At the r2SCAN+rVV10 level, KNaPuSe3 (P21/m, monoclinic) shows a centroid of the occupied Se 4p PDOS (E_VBM = 0) of -1.66 eV.
At the r²SCAN level, Ac2AsH2I (P-3m1, trigonal) shows a centroid of the occupied As 4p PDOS (E_VBM = 0) of -0.78 eV, a 1s orbital population per H atom (occupied states) of 1.1, a centroid of the occupied H 1s PDOS (E_VBM = 0) of -2.33 eV, a 5p orbital population per I atom (occupied states) of 5.2 and a centroid of the occupied I 5p PDOS (E_VBM = 0) of -3.37 eV.
At the r2SCAN+rVV10 level, Rb2PbSnBr6 (P21/c, monoclinic) shows a centroid of the occupied Sn 5s PDOS (E_VBM = 0) of -5.52 eV, a 5p orbital population per Sn atom (occupied states) of 1.5, a 4p orbital population per Br atom (occupied states) of 5.5 and a centroid of the occupied Br 4p PDOS (E_VBM = 0) of -2.73 eV.
According to r2SCAN+rVV10, K3Al2Sb3 (Cmcm) has a centroid of the occupied Sb 5p PDOS (E_VBM = 0) of -1.86 eV.
According to r2SCAN+U+rVV10, BiMn2Cl8 (P-1, triclinic) has a centroid of the occupied Cl 3p PDOS (E_VBM = 0) of -2.45 eV.
According to r2SCAN+rVV10, monoclinic cesium tin trichloride has a centroid of the occupied Cl 3p PDOS (E_VBM = 0) of -2.24 eV.
At the r2SCAN+rVV10 level, Ba3PbCl8 (I4/mmm) shows a centroid of the occupied Cl 3p PDOS (E_VBM = 0) of -1.16 eV.
At the r2SCAN+rVV10 level, Rb3PaSn2Te6 (C2/m, monoclinic) shows a centroid of the occupied Sn 5s PDOS (E_VBM = 0) of -5.51 eV, a 5p orbital population per Sn atom (occupied states) of 1.8, a 5s orbital population per Te atom (occupied states) of 1.7, a centroid of the occupied Te 5s PDOS (E_VBM = 0) of -10.44 eV, a 5p orbital population per Te atom (occupied states) of 4.6 and a centroid of the occupied Te 5p PDOS (E_VBM = 0) of -1.90 eV.
At the r2SCAN+U+rVV10 level, CoGa2Cl8 (C2/c, monoclinic) shows a centroid of the occupied Cl 3p PDOS (E_VBM = 0) of -1.66 eV.
At the r2SCAN+rVV10 level, NaGaTe2 (I4/mcm, tetragonal) shows a centroid of the occupied Te 5p PDOS (E_VBM = 0) of -2.06 eV.
According to r2SCAN+rVV10, SrAu2SiTe4 (I222, orthorhombic) has a centroid of the occupied Te 5p PDOS (E_VBM = 0) of -3.21 eV.
According to r2SCAN+U, NaAgPuCl6 (P-31c) has a centroid of the occupied Cl 3p PDOS (E_VBM = 0) of -2.10 eV.